Computed values

HfZr3Se12 (Cm), uniaxial strain ε = -1.5% along [010] by SevenNet-0+D3(BJ) (machine-learned potential) -> total energy per atom referenced to zero strain 0.952 meV/atom, stress along the uniaxial loading direction (positive for tension) -0.908 GPa
Al6Se5S (P3m1), biaxial ε∥ = +3%, (0001) plane by HSE06+D3 -> effective mass of electrons 0.47 mₑ
Mo3Co3Ru2 (Pmm2) by MN15-L (remark: doubtful) -> D(E) averaged from about 0.2 eV below to about 0.2 eV above EF 1.083 states/eV per atom
Pb3In4O9 (R32) by SevenNet-l3i5 (machine-learned potential) -> lowest optical phonon frequency at Γ (imaginary shown as negative) -81.38 cm-1
Y6In3O2 (I4/mmm) by MACE-MPA-0 (machine-learned potential) -> average volume per atom 24.8 A^3/atom
MgCdZnHgS4 (Pmm2) by SCAN+rVV10 -> heat of formation -0.90 eV/atom
ZnInGaSe3Te (P1), P1 ordered phase, 67% dissimilar pairs by DFT-r2SCAN -> average volume per atom 27.8 A^3/atom
GaAlPAs (Pmm2), biaxial ε∥ = +0.75%, (100) plane by WC -> calculated Eg^dir 1.352 eV
Na2HgSiS3Se (Cm) by BEEF-vdW -> heat of formation -0.76 eV/atom
Li8SnGeO8 (Amm2) by GW (G₀W₀@r2SCAN) -> strong-absorption onset (α = 10 μm⁻¹) 6.363 eV, 589 nm reflectivity 5.947 %, real part of the complex refractive index at 589 nm 1.645, Im(ñ) at 589 nm 0.000, real part of the complex refractive index at 193 nm 1.995, Im(ñ) at 193 nm 0.170
CaTaNO2 (P4mm) by SCAN -> average volume per atom 13.4 A^3/atom
HfTa3W4 (P4/mmm) by DFT-r2SCAN -> density 17.60 g/cm3, mean nearest-neighbor separation 2.806 Å, lattice constant a 4.596 Å, unit-cell parameter c 6.507 Å, average nearest-neighbor distance at the 8-coordinate W site 2.816 Å
Au2CuSn (Fm-3m) by DFT-PBEsol -> average volume per atom 17.3 A^3/atom
Y3ZnGa2 (I4/mmm) by DFT (LDA) -> D(E) averaged from about 0.4 eV below to about 0.4 eV above EF 0.626 states/eV per atom
Li2CaAg2As2 (R-3m), uniaxial strain ε = +1.5% along [0001] by LAK -> calculated Eg 0.00 eV
Y3Sc3RhPbSi (P-6), biaxial ε∥ = -2.4%, (0001) plane by vdW-DF3-opt2 (remark: doubtful: the average over energy may be far from the value at the Fermi level itself, and can even change the other way) -> D(E) averaged from about 0.2 eV below to about 0.2 eV above EF 1.045 states/eV per atom